Relaxed structures from a DFT study of interstitial Na at the threading screw (c-type) dislocation in ZnO (P63mc)

They can include metastable forms and reference structures, such as a clean host or a free molecule. Learned potentials proposed many of the starting structures, and made any amorphous part.

The defect in the dipole's cell (NaO336Zn336), relaxed in r2SCAN:
673
Lattice="17.7143 -19.567 2.6031 20.9673 19.567 -2.603 0 0 10.4225" pbc="T T T"
O 27.655 12.123 -1.494
O 18.064 12.094 -1.408
O 16.508 14.857 -1.43
O 21.242 12.127 -1.275
O 24.449 12.144 -1.304
O 19.644 14.957 -1.189
Zn 14.751 10.251 -1.058
O 22.855 14.955 -1.124
Zn 27.707 10.247 -0.911
Zn 16.398 12.974 -0.872
O 21.229 17.768 -0.883
Zn 16.385 7.486 -0.845
Zn 18.005 10.231 -0.792
Zn 19.599 7.439 -0.654
Zn 26.041 7.503 -0.75
Zn 21.222 10.252 -0.675
Zn 24.45 10.272 -0.711
Zn 26.097 13.047 -0.711
Zn 19.616 13.057 -0.664
Zn 17.972 4.657 -0.561
Zn 22.831 7.458 -0.621
Zn 22.847 13.056 -0.606
Zn 18.003 15.862 -0.592
Zn 24.439 4.672 -0.48
Zn 21.205 4.663 -0.446
Zn 21.238 15.847 -0.436
Zn 28.782 2.319 -0.306
Zn 19.586 1.885 -0.202
Zn 22.791 1.884 -0.166
O 32.395 1.883 -0.2
O 5.138 4.655 -0.123
Zn 17.92 -0.893 0.122
Zn 21.173 -0.904 0.137
Zn 1.898 0.899 0.061
Zn 5.13 0.89 0.077
Zn 34.031 0.897 0.104
Zn 37.341 0.889 0.077
O 8.308 4.78 0.082
Zn 14.584 -0.886 0.196
Zn 24.404 -0.906 0.221
Zn 8.32 0.846 0.183
O 9.769 2.135 0.169
O 34.029 4.648 0.157
O 29.153 -2.057 0.347
Zn 27.617 -0.85 0.435
O 9.992 7.465 0.428
Zn 16.333 -3.665 0.531
Zn 6.734 3.664 0.49
Zn 26.004 -3.676 0.644
O 11.647 4.653 0.609
O 11.593 10.267 0.586
O 30.932 -4.601 0.744
O 30.787 4.6 0.69
Zn 11.535 1.537 0.753
Zn 32.499 3.545 0.834
O 13.211 7.471 0.796
Zn 13.125 -3.591 0.861
Zn 9.828 3.927 0.927
Zn 8.281 6.579 0.861
O 29.245 7.423 0.927
O 14.807 10.274 0.922
Zn 27.592 -6.583 0.996
O 8.284 -4.619 1.083
Zn 29.106 -3.908 1.114
O 32.718 -1.975 1.099
Zn 30.842 -1.787 1.121
O 13.441 1.999 1.085
O 16.42 7.469 1.132
O 27.637 10.232 1.067
O 16.418 13.075 1.101
Zn 11.568 -6.503 1.241
O 9.957 -1.722 1.196
O 27.631 4.604 1.227
O 14.826 4.699 1.15
Zn 11.537 6.529 1.227
O 26.018 7.44 1.224
O 18.023 10.265 1.184
Zn 30.86 -6.51 1.342
Zn 30.935 6.466 1.337
O 19.607 7.431 1.323
O 21.219 10.267 1.303
O 24.426 10.273 1.267
O 19.625 13.098 1.314
O 26.047 13.085 1.27
Zn 9.96 -9.324 1.378
O 5.11 -4.616 1.392
O 17.982 4.609 1.419
O 22.817 7.443 1.358
Zn 13.137 9.34 1.398
O 22.831 13.087 1.371
O 18.023 15.926 1.386
Zn 9.975 -3.697 1.504
O 29.177 1.758 1.499
O 21.202 4.616 1.534
O 24.428 4.619 1.5
Zn 29.309 9.3 1.54
O 21.236 15.895 1.541
Zn 8.355 -6.513 1.61
O 6.719 -1.813 1.567
O 35.699 -1.766 1.615
Zn 14.743 12.136 1.552
Zn 32.56 -3.871 1.675
O 3.505 -1.808 1.715
O 16.336 1.769 1.682
O 25.991 1.814 1.733
Zn 13.139 3.827 1.665
Zn 27.686 6.538 1.748
Zn 14.748 6.588 1.667
Zn 16.364 9.348 1.71
Zn 27.671 12.075 1.746
O 19.566 1.807 1.778
O 22.794 1.813 1.814
Zn 29.365 3.823 1.794
Zn 26.061 9.323 1.814
Zn 17.993 12.125 1.826
Zn 16.38 14.92 1.789
Zn 17.963 6.519 1.917
Zn 19.598 9.317 1.897
Zn 22.83 9.329 1.938
Zn 24.456 12.129 1.93
Zn 6.766 -3.741 1.995
O 1.893 0.982 2.042
Zn 16.321 3.722 2.011
Zn 21.205 6.526 2.033
Zn 24.442 6.532 1.99
Zn 21.216 12.127 1.957
Zn 19.596 14.93 2.045
O 17.916 -0.995 2.105
O 21.191 -0.981 2.12
O 5.15 0.983 2.064
O 37.31 0.995 2.056
O 33.952 1.084 2.146
Zn 26.075 3.758 2.138
Zn 22.843 14.914 2.109
Zn 3.516 -3.731 2.153
O 14.555 -1.049 2.228
O 24.465 -0.982 2.207
Zn 34.032 -0.907 2.231
O 8.365 1.009 2.182
Zn 19.566 3.736 2.207
Zn 22.816 3.741 2.243
Zn 8.27 -0.929 2.268
Zn 11.07 -0.655 2.25
Zn 14.609 0.961 2.302
O 19.601 -14.91 2.409
O 19.567 -3.755 2.39
O 22.821 -3.752 2.438
Zn 5.129 -0.957 2.422
O 27.739 -1 2.44
Zn 37.313 -0.944 2.428
Zn 21.222 17.695 2.35
O 16.335 -14.908 2.48
O 16.315 -3.757 2.508
Zn 1.886 -0.948 2.453
Zn 30.303 0.573 2.459
Zn 17.935 0.944 2.479
Zn 21.168 0.948 2.534
Zn 27.486 0.933 2.542
O 6.76 3.756 2.481
O 17.969 -12.131 2.61
O 21.216 -12.119 2.593
O 19.587 -9.327 2.639
O 17.96 -6.533 2.616
O 21.199 -6.529 2.578
O 26.07 -3.745 2.63
Zn 24.384 0.957 2.567
O 24.429 -12.076 2.725
O 16.35 -9.345 2.746
O 22.819 -9.306 2.686
O 24.449 -6.528 2.699
O 11.544 1.109 2.689
O 14.717 -12.123 2.789
O 14.721 -6.581 2.814
O 13.077 -3.805 2.847
Zn 19.549 -1.834 2.827
Zn 3.516 1.829 2.778
Zn 35.693 1.832 2.814
O 32.431 3.847 2.824
O 8.35 6.567 2.837
O 26.071 -9.326 2.885
Zn 16.28 -1.811 2.863
Zn 22.801 -1.833 2.877
Zn 6.73 1.825 2.901
O 9.953 3.848 2.878
Zn 17.981 -15.879 2.969
Zn 21.216 -15.887 2.97
O 13.097 -9.332 3.006
O 27.678 -6.542 2.972
O 30.906 -1.138 2.985
O 9.985 9.321 3.035
Zn 14.748 -15.892 3.11
O 11.465 -12.133 3.108
Zn 17.961 -4.629 3.134
Zn 21.18 -4.63 3.096
O 29.276 -3.774 3.082
Zn 26.042 -1.827 3.056
Zn 5.107 4.63 3.098
Zn 19.599 -13.086 3.164
Zn 22.814 -13.086 3.225
Zn 19.587 -7.45 3.238
O 11.491 -6.519 3.22
Zn 24.404 -4.631 3.214
Zn 9.824 1.917 3.207
O 11.598 6.498 3.209
Zn 16.373 -13.089 3.256
Zn 17.991 -10.281 3.292
Zn 21.2 -10.267 3.267
Zn 16.387 -7.47 3.349
Zn 22.797 -7.433 3.284
O 30.922 -6.491 3.325
Zn 14.769 -4.684 3.321
Zn 32.62 1.979 3.336
Zn 34.141 4.678 3.339
O 30.847 6.489 3.321
Zn 24.398 -10.234 3.4
O 9.883 -9.326 3.356
Zn 13.193 -1.944 3.413
Zn 8.257 4.68 3.39
O 13.2 9.294 3.377
Zn 13.15 -13.092 3.499
Zn 14.768 -10.271 3.47
Zn 26.004 -7.457 3.482
Zn 27.569 -4.669 3.535
O 9.772 -3.846 3.472
O 29.248 9.301 3.519
O 14.816 12.103 3.53
Zn 13.165 -7.466 3.641
O 8.255 -6.556 3.589
O 32.535 -3.662 3.636
Zn 29.185 -1.891 3.581
O 13.134 3.579 3.633
O 14.783 6.456 3.64
Zn 9.923 7.447 3.647
Zn 27.64 -10.238 3.661
O 29.099 3.885 3.706
O 27.593 6.57 3.719
O 16.409 9.282 3.687
O 27.636 12.102 3.724
Zn 11.555 -10.282 3.785
Zn 29.248 -7.431 3.788
Zn 11.547 -4.634 3.815
O 26.018 9.335 3.789
Zn 11.535 10.255 3.822
O 18.048 12.089 3.799
O 16.488 14.884 3.756
Zn 11.474 4.642 3.862
Zn 30.945 4.611 3.932
O 17.996 6.46 3.895
O 19.628 9.28 3.873
O 22.829 9.304 3.915
O 21.238 12.122 3.936
O 24.444 12.148 3.907
Zn 9.953 -7.468 4.007
Zn 30.845 -4.64 3.967
O 6.691 -3.65 3.984
O 11.35 -1.379 3.968
O 30.708 1.558 3.986
O 16.364 3.643 3.988
O 21.213 6.476 4.009
O 24.415 6.481 3.969
Zn 13.118 7.441 4.046
O 19.639 14.944 4.025
O 3.481 -3.676 4.132
O 26.012 3.659 4.123
Zn 29.32 7.438 4.139
O 22.856 14.956 4.088
O 8.196 -0.792 4.248
O 34.092 -0.791 4.228
O 19.582 3.674 4.184
O 22.802 3.674 4.221
Zn 14.749 10.237 4.157
Zn 9.565 -2.151 4.341
Zn 32.394 -1.814 4.35
O 14.594 0.839 4.299
Zn 14.677 4.607 4.341
Zn 27.694 10.227 4.308
Zn 16.387 13.006 4.32
O 21.24 17.76 4.331
Zn 8.279 -4.771 4.366
O 1.877 -0.889 4.431
O 5.079 -0.878 4.401
O 37.33 -0.881 4.405
Zn 12.741 1.724 4.362
Zn 16.343 7.429 4.362
Zn 17.984 10.222 4.412
O 27.529 0.828 4.501
O 17.921 0.888 4.454
O 21.17 0.892 4.511
O 24.39 0.882 4.543
Zn 27.573 4.806 4.526
Zn 26.024 7.501 4.462
Zn 21.21 10.248 4.536
Zn 24.44 10.275 4.5
Zn 19.605 13.044 4.546
Zn 26.091 13.055 4.501
Zn 5.114 -4.656 4.618
Zn 28.905 2.187 4.599
Zn 19.577 7.433 4.552
Zn 22.814 7.458 4.593
Zn 22.84 13.056 4.605
Zn 17.988 15.838 4.627
Zn 17.924 4.638 4.653
Zn 24.416 4.667 4.73
O 19.587 -1.875 4.808
Zn 35.661 -1.851 4.824
O 3.567 1.88 4.757
Zn 16.221 1.854 4.809
O 35.82 1.923 4.786
Zn 21.181 4.658 4.764
Zn 21.232 15.84 4.773
O 17.971 -15.802 4.949
O 21.225 -15.814 4.95
Zn 6.692 -1.873 4.891
O 16.343 -1.877 4.851
O 22.85 -1.877 4.856
O 6.853 1.865 4.884
Zn 3.488 -1.88 4.955
O 26.155 -1.867 5.041
Zn 19.53 1.877 5
O 14.715 -15.785 5.087
O 19.604 -13.034 5.142
O 17.959 -4.65 5.112
O 21.211 -4.65 5.074
O 10.188 1.882 5.139
Zn 22.77 1.885 5.052
Zn 25.972 1.904 5.062
O 5.173 4.644 5.08
O 16.354 -13.027 5.234
O 22.84 -13.029 5.204
O 21.218 -10.236 5.245
O 19.593 -7.444 5.216
O 24.476 -4.646 5.195
O 17.988 -10.255 5.268
O 16.38 -7.485 5.325
O 22.838 -7.432 5.262
O 14.787 -4.777 5.299
Zn 17.966 -0.89 5.327
Zn 21.204 -0.901 5.347
Zn 1.938 0.901 5.27
Zn 5.185 0.891 5.292
Zn 37.409 0.899 5.276
O 32.861 2.207 5.259
O 34.166 4.814 5.318
Zn 17.984 -17.728 5.372
O 14.734 -10.227 5.447
O 24.449 -10.225 5.376
O 13.324 -2.133 5.387
Zn 24.459 -0.901 5.418
Zn 14.77 -0.843 5.408
Zn 8.526 0.884 5.384
Zn 34.266 0.881 5.361
O 8.425 4.65 5.359
O 13.115 -12.983 5.471
O 26.078 -7.45 5.457
O 27.717 -4.652 5.504
Zn 19.602 -14.94 5.642
O 13.1 -7.462 5.623
Zn 19.586 -3.678 5.623
O 29.515 -1.812 5.571
Zn 27.748 -0.864 5.64
O 10.007 7.448 5.626
Zn 16.375 -14.94 5.724
Zn 16.356 -3.664 5.72
Zn 22.817 -3.685 5.666
Zn 6.758 3.66 5.722
Zn 17.999 -12.138 5.844
Zn 21.208 -12.121 5.825
O 11.493 -10.261 5.765
O 29.326 -7.452 5.768
Zn 17.989 -6.482 5.842
Zn 21.201 -6.483 5.811
O 11.446 -4.65 5.812
O 11.64 4.649 5.834
O 11.594 10.249 5.801
Zn 19.6 -9.304 5.871
Zn 22.806 -9.291 5.923
Zn 24.427 -6.484 5.932
O 30.962 -4.662 5.94
Zn 26.043 -3.671 5.877
Zn 31.102 1.459 5.854
O 30.815 4.655 5.918
Zn 14.789 -12.113 6.01
Zn 24.399 -12.1 5.972
Zn 16.403 -9.336 5.98
O 9.879 -7.467 5.989
Zn 11.555 -1.546 5.963
O 13.201 7.446 6.021
Zn 26.031 -9.312 6.115
Zn 14.809 -6.583 6.065
Zn 13.263 -3.927 6.14
Zn 9.971 3.582 6.068
Zn 32.651 3.927 6.144
Zn 8.338 6.489 6.055
O 29.239 7.472 6.123
O 14.807 10.25 6.134
Zn 13.165 -9.333 6.235
Zn 27.647 -6.511 6.193
Zn 11.564 -12.138 6.348
O 8.263 -4.697 6.34
Zn 29.272 -3.692 6.257
O 9.651 -1.998 6.285
O 32.616 -1.89 6.331
O 14.806 4.614 6.313
O 16.405 7.436 6.338
O 27.648 10.284 6.287
O 16.459 12.993 6.296
Zn 11.554 -6.529 6.422
O 13.129 1.716 6.429
O 26.007 7.484 6.438
O 18.032 10.224 6.388
O 29.113 1.954 6.532
O 27.6 4.704 6.497
Zn 11.523 6.497 6.464
Zn 30.919 6.53 6.544
O 19.613 7.421 6.531
O 21.227 10.263 6.515
O 24.425 10.291 6.477
O 19.639 13.084 6.526
O 26.061 13.106 6.48
Zn 9.957 -9.337 6.585
Zn 30.86 -6.519 6.593
O 5.108 -4.607 6.597
O 17.983 4.614 6.635
O 22.821 7.443 6.572
Zn 13.138 9.319 6.607
O 22.842 13.094 6.582
O 18.05 15.908 6.614
Zn 13.114 3.691 6.73
O 21.21 4.613 6.744
O 24.434 4.616 6.711
Zn 14.756 12.118 6.747
Zn 32.514 -3.791 6.815
O 35.719 -1.805 6.809
O 16.367 1.813 6.806
Zn 14.736 6.51 6.838
Zn 29.315 9.34 6.752
O 21.256 15.896 6.751
Zn 8.342 -6.586 6.858
Zn 9.948 -3.829 6.864
O 3.515 -1.804 6.936
O 6.75 -1.768 6.863
Zn 30.934 -1.102 6.94
Zn 29.311 3.826 6.944
Zn 16.363 9.318 6.91
O 19.578 1.812 6.98
O 22.817 1.81 7.031
O 26.067 1.788 7.033
Zn 27.683 6.615 6.968
Zn 26.069 9.365 7.026
Zn 18.028 12.074 7.037
Zn 16.466 14.809 7.012
Zn 17.963 6.522 7.126
Zn 19.613 9.302 7.107
Zn 22.842 9.33 7.148
Zn 24.474 12.147 7.14
Zn 6.764 -3.719 7.195
Zn 16.322 3.742 7.233
Zn 21.212 6.521 7.242
Zn 24.451 6.533 7.195
Zn 21.235 12.122 7.169
O 18.044 -17.67 7.348
O 17.946 -0.981 7.315
O 21.204 -0.978 7.329
O 1.945 0.979 7.251
O 5.197 0.994 7.275
O 34.296 1.001 7.328
O 37.413 0.985 7.258
Zn 26.084 3.745 7.343
Zn 19.63 14.916 7.253
Zn 22.867 14.922 7.319
Zn 3.517 -3.729 7.371
O 14.726 -1.012 7.409
O 24.461 -0.993 7.399
Zn 34.051 -0.932 7.421
O 8.552 1.051 7.416
Zn 19.573 3.738 7.41
Zn 8.468 -0.957 7.49
Zn 12.022 0.635 7.473
O 31.403 0.704 7.494
Zn 14.815 0.925 7.498
Zn 22.824 3.738 7.455
O 19.628 -14.909 7.621
O 22.821 -3.755 7.645
O 19.58 -3.748 7.603
O 27.759 -1.008 7.643
Zn 5.14 -0.944 7.648
Zn 37.312 -0.95 7.624
Zn 21.247 17.698 7.556
O 16.376 -14.894 7.702
O 16.333 -3.753 7.71
Zn 1.891 -0.948 7.667
Zn 17.948 0.959 7.674
Zn 21.182 0.951 7.738
Zn 27.8 0.997 7.653
O 6.78 3.756 7.7
O 17.992 -12.123 7.822
O 21.237 -12.126 7.804
O 19.6 -9.329 7.85
O 17.973 -6.531 7.823
O 21.207 -6.535 7.789
Zn 24.428 0.944 7.755
O 24.471 -12.13 7.946
O 22.836 -9.326 7.9
O 24.446 -6.536 7.91
O 26.056 -3.745 7.854
O 11.542 -1.127 7.909
O 14.768 -12.059 7.988
O 16.373 -9.323 7.957
O 14.743 -6.565 8.041
Zn 19.571 -1.827 8.044
Zn 3.562 1.836 7.987
Zn 6.822 1.808 8.049
O 8.366 6.574 8.029
O 26.07 -9.354 8.091
O 13.138 -3.85 8.091
Zn 16.358 -1.825 8.138
Zn 22.809 -1.835 8.086
Zn 35.859 1.844 8.095
O 10.019 3.8 8.056
O 32.484 3.817 8.096
Zn 18.008 -15.879 8.183
Zn 21.242 -15.888 8.179
O 13.107 -9.311 8.216
O 27.663 -6.599 8.166
O 29.249 -3.889 8.226
Zn 26.046 -1.807 8.236
Zn 32.766 1.867 8.244
Zn 14.773 -15.885 8.304
O 11.481 -12.099 8.333
Zn 17.979 -4.63 8.335
Zn 21.187 -4.635 8.306
Zn 5.129 4.622 8.321
Zn 19.615 -13.087 8.376
Zn 22.829 -13.1 8.44
Zn 19.594 -7.453 8.449
O 11.491 -6.495 8.404
Zn 24.396 -4.637 8.428
Zn 13.267 -1.921 8.437
O 11.598 6.513 8.445
Zn 16.389 -13.075 8.461
Zn 18.003 -10.277 8.506
Zn 21.209 -10.274 8.479
Zn 22.801 -7.45 8.493
Zn 8.322 4.674 8.526
O 30.842 6.469 8.528
Zn 24.411 -10.278 8.605
O 9.887 -9.287 8.566
Zn 16.41 -7.46 8.577
O 30.917 -6.512 8.572
Zn 14.832 -4.683 8.607
Zn 9.905 1.938 8.62
Zn 34.194 4.657 8.611
O 13.202 9.316 8.588
Zn 13.21 -12.972 8.735
Zn 14.789 -10.224 8.689
Zn 25.992 -7.487 8.684
Zn 27.552 -4.724 8.695
O 13.319 3.839 8.699
O 29.256 9.301 8.731
O 14.819 12.12 8.733
Zn 13.166 -7.443 8.842
O 8.305 -6.457 8.833
O 32.643 -3.878 8.79
O 9.951 -3.585 8.831
Zn 29.086 -2.024 8.755
O 14.834 6.549 8.818
Zn 27.64 -10.261 8.87
O 30.942 -1.558 8.851
O 29.178 3.727 8.949
O 27.623 6.57 8.943
Zn 9.921 7.449 8.869
O 16.423 9.323 8.891
Zn 11.557 -10.243 8.998
Zn 29.24 -7.446 9.002
Zn 11.543 4.627 9.035
O 26.033 9.337 9.001
Zn 11.531 10.254 9.029
Zn 11.614 -4.642 9.067
Zn 30.855 -4.615 9.148
Zn 30.982 4.598 9.133
O 18.013 6.477 9.108
O 19.639 9.283 9.086
O 22.837 9.305 9.126
Zn 9.971 -7.436 9.24
O 6.725 -3.642 9.173
O 11.745 1.366 9.188
O 16.401 3.648 9.222
O 21.228 6.478 9.22
O 24.432 6.483 9.175
Zn 13.136 7.458 9.236
O 3.509 -3.672 9.348
O 26.039 3.668 9.332
O 34.157 -0.824 9.432
O 19.612 3.676 9.39
O 22.826 3.676 9.435
Zn 29.345 7.448 9.373
Zn 8.405 -4.609 9.534
Zn 32.675 -2.071 9.517
O 8.482 -0.834 9.489
O 14.902 0.787 9.478
Zn 6.745 -7.425 9.556
Zn 10.319 -1.727 9.553
O 1.908 -0.891 9.646
O 5.161 -0.886 9.625
O 37.357 -0.877 9.608
Na 30.767 0.501 9.581
Zn 13.528 2.143 9.564
Zn 14.808 4.765 9.599
O 18.009 0.875 9.652
O 21.2 0.884 9.717
O 24.393 0.859 9.738
O 27.655 0.85 9.692
Zn 27.623 4.798 9.677
Zn 5.159 -4.633 9.832
Zn 6.854 -1.852 9.993
O 19.551 -1.878 10.025
Zn 35.711 -1.856 10.046
O 3.52 1.881 9.966
O 6.756 1.881 10.036
O 16.259 -1.866 10.122
O 22.812 -1.886 10.069
Zn 16.393 1.873 10.133
O 35.688 1.881 10.077
O 17.996 -15.801 10.165
O 21.244 -15.808 10.159
Zn 3.541 -1.871 10.155
O 26.077 -1.869 10.23
Zn 25.977 1.876 10.162
O 14.745 -15.79 10.298
O 21.184 -4.654 10.285
O 17.925 -4.647 10.317
O 16.356 -13.014 10.442
O 19.602 -13.025 10.354
O 22.839 -13.038 10.418
O 19.571 -7.44 10.428
O 24.437 -4.657 10.408
O 12.933 -1.885 10.368
O 17.969 -10.237 10.484
O 21.207 -10.236 10.457
O 22.817 -7.438 10.471
Zn 18.054 -17.726 10.594
O 24.434 -10.24 10.581
O 16.334 -7.444 10.551
O 14.674 -4.657 10.576
O 13.125 -13.009 10.709
O 14.726 -10.226 10.666
O 26.035 -7.489 10.662
O 27.609 -4.754 10.68
O 13.082 -7.455 10.821
Zn 19.56 -3.682 10.834
Zn 16.401 -14.924 10.92
Zn 19.624 -14.931 10.853
O 27.694 -10.246 10.851
Zn 22.787 -3.691 10.881
Zn 21.212 -12.121 11.037
O 11.49 -10.263 10.976
O 29.309 -7.446 10.988
Zn 21.185 -6.487 11.023
O 11.455 -4.652 11.038
Zn 17.999 -12.122 11.054
Zn 19.592 -9.301 11.084
Zn 22.8 -9.297 11.131
Zn 17.971 -6.477 11.062
Zn 24.406 -6.493 11.142
Zn 14.796 -12.107 11.237
Zn 24.408 -12.118 11.171
Zn 16.385 -9.305 11.194
O 9.89 -7.452 11.215
Zn 26.011 -9.342 11.329
Zn 14.75 -6.5 11.262
Zn 13.158 -9.318 11.45
Zn 11.562 -12.142 11.552
O 17.986 -17.681 12.574
